DFT results

At the r²SCAN+rVV10 level, monolayer InSe on a polar monolayer of α-In2Se3-type Al2Te3 (1×1 on 1×1 cells, the polar layer strained to fit, as the polar layer's dipole switches from away from InSe to toward it) (remark: not checked against measurements; rough, as the gap is nearly or fully closed) shows a change in energy of 0.51 meV/Å², a change in the electrostatic potential step (vacuum above minus below) of 2.867 V, a change in the conduction band offset (InSe's edge minus the polar layer's) of -1.429 eV and a change in the mean electrostatic potential at InSe's atoms relative to the polar layer's of 1.408 V. At the r²SCAN level, a carbon-on-hafnium substitution in monoclinic HfO4Zr (P2_1, no. 4) (ordered alloy) shows a distance from the C atom to its nearest neighbour, O (charge +4) of 1.27 Å, a displacement of the C atom from the lattice site (charge +4) of 1.31 Å, a distance from the C atom to its nearest neighbour, O (charge +3) of 1.27 Å, a displacement of the C atom from the lattice site (charge +3) of 1.28 Å, a distance from the C atom to its nearest neighbour, O (charge +1) of 1.27 Å and a displacement of the C atom from the lattice site (charge +1) of 1.28 Å. According to HSE06 (partly with r²SCAN force constants) + T-matrix and Boltzmann transport, interstitial W in diamond cubic Si (Fd-3m) (neutral) (remark: the same calculation in r2SCAN missed its lab check; rough, as it's largely extrapolated to long waves; from a small supercell, whose images affect the defect strongly) has a lattice thermal conductivity at 300 K (1e21 defects/cm³) of 14.5 W/(m K). At the r²SCAN level, an H atom (neighbours Ga at 1.59 Å (which has 3 O), Ga at 2.02 Å (4 O); nearest O at 2.73 and 2.74 Å) at an O vacancy holding two H (charge +1; as one H on metal and a hydroxyl; the missing O was bonded to 3 Ga; nearest metals Ga at 1.9 Å, Ga at 1.9 Å, Ga at 2.5 Å, Ga at 3.3 Å and Ga at 3.5 Å) in amorphous Ga2O3 (remark: not checked against measurements; a learned potential made the glass; this form is never the stable one in HSE06) shows an isotropic ¹H hyperfine coupling of 4.9 MHz, a principal ¹H hyperfine value (smallest in size) of 0.7 MHz, a principal ¹H hyperfine value (middle in size) of 1.1 MHz and a principal ¹H hyperfine value (largest in size) of 12.8 MHz. According to r²SCAN+rVV10 on r²SCAN geometries, an extra Mo atom in organosilicate glass (SiCOH) with CH2 as a quarter of its bridges (charge +1, mean over cells) (remark: not checked against measurements; the glass is a bond-switching model; an electronic state is unsure) has a barrier to migrate 10 Å from its lowest site of 1.10 eV. At the r²SCAN level, an O atom (bonded to 1 In, 1 Ga and 1 Zn; 3.10 Å from the defect) at an O vacancy (charge +2; the missing O was bonded to 2 In and 1 Zn; nearest metals In at 1.9 Å, In at 2.3 Å, Zn at 2.4 Å, Ga at 3.4 Å and Ga at 3.5 Å) in non-crystalline InGaZnO4 (remark: such values missed their lab check; a learned potential made the glass; includes a lasting rearrangement of the glass) shows a quadrupole coupling C_Q of ¹⁷O of 5.44 MHz and a field-gradient asymmetry η of 0.16. At the r²SCAN+rVV10 level, the reaction C5H5* → C5H4* + H* (ligand's decomposition on a metal; following CpH → C5H5* + H) on bare Rh(111) (0.99 nm² cell) (remark: not checked against measurements; r2SCAN+rVV10's magnetism here may be an artefact) shows a reaction energy of 0.66 eV. According to rev-vdW-DF2//r²SCAN+rVV10, the reaction O-H* + MoO2Br2 → O-MoOBr2(OH)* on methylated amorphous SiO2 with 2.8 × 10¹⁴ Si-CH3/cm² and 1.4 × 10¹⁴ OH/cm² (SiOCH model) (lateral cell area: 1.45 nm²) (remark: r2SCAN+rVV10 missed its lab check on barriers; one patch of a glass that a learned potential made; the slab may have a lower form) has an activation barrier (from the adsorbed state) of 1.05 eV and a transition-state energy (relative to the separated reactants) of 0.43 eV. At the PBE0-D3(BJ)//ωB97X-D3(BJ) level, the electron-induced dipolar dissociation of gaseous TiF2(NH3) into F⁻ and TiF(NH3)⁺ (remark: not checked against measurements) shows a thermochemical threshold energy at 0 K of 9.13 eV. At the RPBE//rev-vdW-DF2 level, the bond scission of adsorbed CH3CCHC that gives CH2CCHC* and H* on ruthenium (10-15) (remark: not checked against measurements) shows a reaction energy (each species adsorbed separately) of 0.05 eV. At the PW6B95-D3(BJ)//ωB97X-D3(BJ) level, the gas-phase oxidative addition RhCl(CO)2 + CH3CH2I → Rh(C2H5)ClI(CO)2 (remark: the same calculation in ωB97M-V missed its lab check on transition metals' reaction enthalpies) shows a reaction enthalpy at 298 K of -71.7 kJ/mol. At the r²SCAN-D4//ωB97X-D3(BJ) level, gaseous PtOCl2 (name: dichlorooxoplatinum) (remark: not checked against measurements; a ground state's spin is unsure) shows an adiabatic ionization energy of 9.59 eV, a vertical electron affinity of 3.23 eV and an adiabatic electron affinity of 3.45 eV. At the GGA-PBEsol level, the Ti_3 cluster on a 1T-HfS2 monolayer (best structure from the search, no reaction with the substrate) (remark: the same calculation in r2SCAN+rVV10 missed its lab check; a cluster changed between flat and heaped in this method) shows a binding energy per atom against isolated adatoms (positive if bound) of -0.05 eV, an energy to detach one atom as an isolated adatom of -0.01 eV, an energy per atom relative to the bulk metal of 0.54 eV and a binding energy per atom against free atoms (positive if bound) of 5.28 eV. At the RPBE//r²SCAN+rVV10 level, the reaction AlMe2(OiPr) → AlMe(OiPr)* + Me* (dissociative adsorption) on clean iridium (111) surface (1.02 nm² slab cell) (remark: r2SCAN+rVV10 missed its lab check on barriers) shows an activation barrier (from the adsorbed state) of 0.08 eV, a transition-state energy (relative to the separated reactants) of -0.55 eV and a reverse barrier of -0.02 eV. According to LAK on r²SCAN geometries, Te-substituted 3C-SiC (F-43m, 0.926% of the Si sublattice, dopant concentration 4.5×10²⁰ cm⁻³) (periodic dopants in the neutral charge state, lattice vectors of the r2SCAN-relaxed undoped host, spin-orbit effects omitted) (remark: not checked against measurements) has a number of free electrons per dopant of 2. At the r²SCAN+rVV10 level, polar o-ZrO2 with 6.25% of the cations replaced by Ga and 1.56% of the O sites left vacant as compensation ((111) growth plane, 0% biaxial strain, disorder represented by a single quasi-random Zr30Ga2O63 supercell) shows a density of 5.981 g/cm³ and an effective polar phonon frequency of 280 cm-1.